DFT results

Calculations on Sc2Pd3In2 [R-3m] with r2SCAN yield an imaginary part of the interband dielectric function at 0.5 eV of 53, an imaginary part of the interband dielectric function at 0.75 eV of 40, an imaginary part of the interband dielectric function at 1 eV of 34, an imaginary part of the interband dielectric function at 1.25 eV of 26, an imaginary part of the interband dielectric function at 1.5 eV of 22 and an imaginary part of the interband dielectric function at 2 eV of 17.
With r2SCAN, we obtain for Ca$_{2}$NiRuSn$_{4}$ [Amm2] an imaginary part of the interband dielectric function at 3 eV of 15 and an imaginary part of the interband dielectric function at 5 eV of 8.6.